Cu2ZnSiS3Se in Cm, #8 by GGA-PBEsol => polycrystalline shear wave velocity 2.806 km s⁻¹, Debye temperature from elastic constants 355.2 K
ZnAlSbTe in R3m, #160 by PET-OMat-S (machine-learned potential) (remark: without LO-TO splitting) => highest optical phonon frequency at Γ 306 cm^-1
Ba2AuIn3 in Cm, #8 by PBEsol+D3(BJ) (remark: doubtful: it includes the strain energy of another functional's geometry) => ΔHf -0.54 eV atom⁻¹
KRb4CuO2Se in P4/mmm, #123 by GGA-PBEsol (remark: doubtful) => directionally averaged hole effective mass (harmonic mean) 2.440 m₀
Ba2Nb2O7 in C2/m, #12 by HSE => calculated minimum direct energy gap 5.910 eV
NaZnSO4F in C2/c by r2SCAN+D3(BJ)-ATM => ΔHf -1.99 eV atom⁻¹
HgGaAlSeTe3 in P1, #1 by HSE => calculated minimum direct energy gap 1.847 eV
K3RbIn2Sb2 in Pm, #6, fixed K3RbAg2Sb2 cell by r²SCAN (remark: without LO-TO splitting) => highest optical phonon frequency at Γ 161 cm^-1
Sr2SnO2SeS in Cm, #8, under biaxial strain of -0.5% in the (100) plane by r2SCAN+SOC => calculated bandgap energy 2.60 eV
WSi in P213, #198, fixed CrSi cell by GGA-PBEsol => electronic DOS in a window of about ±0.2 eV centered on the Fermi energy 0.475 states/eV per atom
FeNiP in P-62m, #189 by SCAN+rVV10 => average volume per atom 10.9 Å3/atom
InAlPAs in Pmm2, #25, under biaxial strain of +1% in the (001) plane by r²SCAN => cell parameter a 4.111 angstrom, b lattice parameter 4.139 angstrom, c-axis length 5.731 angstrom, crystallographic density Dx 4.218 g cm⁻³, mean nearest-neighbor separation 2.463 angstrom, shortest P–X distance (X in the first shell) 2.412 angstrom